crystal & space group & system & method & remark & surface energy [J/m^2] \\
\hline
monoclinic Cs2SiH2F4 (0 1 0) surface & C2/m, monoclinic & 11.8 Å slab & HSE06 & doubtful: it includes the strain energy of another functional's geometry & 0.33 \\
orthorhombic TiSiC2 (1 1 0) surface & Pmc2_1, orthorhombic & 11.4 Å slab & r2SCAN & - & 1.96 \\
tetragonal BaZn2Sb2 (1 0 0) surface & P4/nmm, tetragonal & 10.1 Å slab & PBEsol & - & 0.47 \\
ScNi2Ge2 & I4/mmm & (100) surface, 3.9 Å film & HSE06 & doubtful: it includes the strain energy of another functional's geometry & 1.43 \\
cubic RuIr3 (1 1 1) surface & Pm-3m, cubic & 8.8 Å slab & r²SCAN+SOC & - & 2.55 \\
Co2ZnSi & P4/mmm & (110) surface, 3.8 Å film & optPBE-vdW & doubtful: it includes the strain energy of another functional's geometry & 1.91 \\
VNi2Ga & Fm-3m & (110) surface, 4.0 Å film & LDA & doubtful: it includes the strain energy of another functional's geometry & 2.33 \\
ScInAl & P-6m2 & (11-20) surface, 11.6 Å film & r2SCAN & - & 0.95 \\
CeCoSb2 & P4/nmm & (100) surface, 8.6 Å film & PBEsol & - & 1.01 \\
monoclinic V2CuGa (0 1 0) surface & P2_1/m, monoclinic & 9.4 Å slab & vdW-DF3-opt1 & doubtful: it includes the strain energy of another functional's geometry & 2.19 \\
trigonal GaBP2 (11-20) surface & P3m1, trigonal & 5.2 Å slab & PBEsol & - & 0.76 \\
orthorhombic Sc2ZrO (1 0 0) surface & Cmmm, orthorhombic & 7.2 Å slab & HSE06 & doubtful: it includes the strain energy of another functional's geometry & 1.25 \\
LaYAl2 & P4/mmm & (110) surface, 10.3 Å film & r²SCAN+rVV10 & - & 1.14 \\
tetragonal FeCoPd2 (1 0 0) surface & I4/mmm, tetragonal & 3.7 Å slab & PBEsol+SOC & - & 2.09 \\
orthorhombic NbSi2C3 (1 0 0) surface & Imm2, orthorhombic & 9.4 Å slab & HSEsol & doubtful: it includes the strain energy of another functional's geometry & 2.09 \\
tetragonal Co4ZnGa3 (1 1 0) surface & P4/mmm, tetragonal & 8.0 Å slab & PBEsol & - & 1.96 \\
monoclinic WTiO4 (0 0 1) surface & P2_1, monoclinic & 10.1 Å slab & PBEsol & - & 1.64 \\
trigonal BaBi2O6 (10-11) surface & P-31m, trigonal & 14.8 Å slab & LDA & - & 0.80 \\
tetragonal Ta3Ru2Al (1 1 0) surface & P4/mmm, tetragonal & 8.4 Å slab & vdW-DF-C09 & doubtful: it includes the strain energy of another functional's geometry & 2.64 \\
tetragonal AgCu4 (1 1 0) surface & P4/mmm, tetragonal & 7.6 Å slab & HSE06 & doubtful: it includes the strain energy of another functional's geometry & 1.19 \\
rhombohedral CsTlO2 (11-20) surface & R-3m, rhombohedral & 5.3 Å slab & r2SCAN & - & 0.32 \\
tetragonal CeCuOTe (1 0 0) surface & P4/nmm, tetragonal & 12.1 Å slab & optPBE-vdW & doubtful: it includes the strain energy of another functional's geometry & 0.78 \\
triclinic Pd5Au4Ag2 (0 1 0) surface & P-1, triclinic & 14.5 Å slab & N12 & doubtful: it includes the strain energy of another functional's geometry & 1.38 \\
tetragonal MgW4Ir5 (1 1 0) surface & P4/mmm, tetragonal & 3.9 Å slab & vdW-DF2 & doubtful: it includes the strain energy of another functional's geometry & 2.61 \\
Cd3Zn2Se2Te3 & Imm2 & (100) surface, 8.7 Å film & optB88-vdW & doubtful: it includes the strain energy of another functional's geometry & 0.34 \\
rhombohedral HgZn3S3Se (11-20) surface & R3m, rhombohedral & 9.8 Å slab & r²SCAN+SOC & doubtful: it includes the strain energy of another functional's geometry & 0.37 \\
tetragonal Ru2Al3 (1 1 0) surface & I4/mmm, tetragonal & 8.7 Å slab & PBEsol & - & 2.23 \\
monoclinic CuIn3 (1 1 0) surface & P2_1/m, monoclinic & 3.5 Å slab & PET-OMAD-S (machine-learned potential) & doubtful & 0.70 \\
tetragonal LiAgSO4 (1 0 0) surface & I-4, tetragonal & 5.1 Å slab & r2SCAN & - & 0.37 \\
Nb3PdS6 & R-3 & (11-20) surface, 11.6 Å film & PBEsol & - & 0.54 \\
YScAs & P4/nmm & (001) surface, 15.5 Å film & PBEsol & - & 1.04 \\
monoclinic CsNaMgO2 (1 1 0) surface & C2/c, monoclinic & 10.0 Å slab & SCAN+rVV10 & doubtful: it includes the strain energy of another functional's geometry & 0.59 \\